Computed values

hexagonal intermetallic Ti3Ir2Ga3 [P-62m], neutral Ti(Ir) center, 24-atom host supercell, chemical potentials taken from the elemental phases | SevenNet-l3i5 (machine-learned potential) | formation energy: 1.1 eV
rhombohedral cesium hexachloroniobate(V) [R-3m], Sn(Nb) center, on 1 of 4 sublattice sites | r2SCAN+rVV10 | net spin moment of the cell: 0.992 μB | largest spin moment on one atom: 0.103 μB
tetragonal Sc5CN4 [I4/m], (001) face, 9.0 Å thick layer | r²SCAN | density of states within about 0.2 eV of the Fermi level: 0.424 states/eV per atom
monoclinic VPt3S2Se6 [Pm], 2D sheet, 1 ML | rVV10 | electron affinity: 5.1 eV